Simulation summary

PBE+D3(BJ) gives VPtSe4 (P2/m) a magnetic moment of 0.21 μB/atom.
PBE predicts that PtPdSi4 (platinum palladium silicide) (#166) has a lattice constant a of 4.358 Å, a lattice constant c of 17.10 Å, a density of 7.330 g/cm³, a mean distance to the nearest neighbour of 2.520 Å, a shortest distance from Pt to its first shell of neighbours of 2.518 Å and a longest distance from Pt to its first shell of neighbours of 2.603 Å.